DFT results

Compound; Symmetry; Case; lab value; Functional; Remark; Result
orthorhombic Zn2SSe; Pmn21; -; -; r²SCAN; -; longest distance from Zn to its first shell of neighbours 2.452 Å
α-WB; I41/amd; -0.8% biaxial strain in the (001) plane; -; MACE-MPA-0 (machine-learned potential); -; "energy relative to the unstrained cell 2.797 meV/atom; mean in-plane stress, positive in tension -5.364 GPa"
hexagonal Li2Zn; P6/mmm; -; -; PBE; -; lowest optical phonon at the zone centre (negative if imaginary) -70.99 cm⁻¹
monoclinic Sr4ScNbS8; C2/m; -; -; PBE; doubtful: the gap is so narrow that the bands may be inverted; mean electron effective mass 0.28 electron masses
IrCuAl2; P4/mmm; -1% biaxial strain in the (100) plane; -; PBE; -; "density of states within about 0.2 eV of the Fermi level 0.290 states/eV per atom; energy relative to the unstrained cell 1.905 meV/atom; mean in-plane stress, positive in tension -2.234 GPa"
monoclinic In2GeSiO7; Cm; -2% [010] uniaxial strain; -; HSE06@PBE; -; calculated smallest direct gap 4.321 eV
Bi3SbTe6; -; nanosheet; -; r²SCAN; -; ionization potential 5.42 eV
monoclinic YLuSi2O7; C2; +2.25% [010] uniaxial strain; -; PBEsol; -; calculated band gap 4.74 eV
hexagonal CoCu; P-6m2; -; -; MACE-MPA-0 (machine-learned potential); -; "elastic constant C44 46.97 GPa; Poisson's ratio (Hill average) 0.337; longitudinal speed of sound in a polycrystal 5.210 km/s; transverse speed of sound in a polycrystal 2.581 km/s; elastic Debye temperature 382.8 K"
rhombohedral Y2Sc2InN5; R3m; -; -; AM05; -; mean electron effective mass 0.33 electron masses
rhombohedral SiGe; R3m; -; Si0.5Ge0.5 (alloy, amorphous): optical gap = 1.45 eV (film, hydrogenated a-Si,Ge:H, about 50 at.% Ge, glow discharge, Tauc plot); PBE; -; calculated band gap 0.39 eV
beta-Ga2O3; -; +1% isotropic strain within the (100) plane; -; PET-OMat-S (machine-learned potential); -; "energy relative to the unstrained cell 1.535 meV/atom; mean in-plane stress, positive in tension 2.171 GPa"
tetragonal CoSbO4; I-4m2; -0.8% isotropic strain within the (100) plane; -; LDA; -; calculated band gap 0.00 eV
ZnGe2SnO5; P3m1; -; -; rVV10; doubtful; lowest optical phonon at the zone centre (negative if imaginary) 16.78 cm⁻¹
trigonal Sn5S2Se8; P-3m1; -; -; PBE+D3(BJ); -; hole mass (harmonic mean over directions) 0.630 m_e
trigonal GaBAsSb; P3m1; -; -; r²SCAN; -; volume 20.7 Å³ per atom